First-principles data

bismuth telluride (Bi2Te3) [P63/mmc]
functional: HSE06 with spin-orbit coupling
HSE06+SOC band gap: 0.36 eV
E_inv (HSE06, negative for inverted bands): -0.75 eV
HSE06 topologically non-trivial gap: 0.36 eV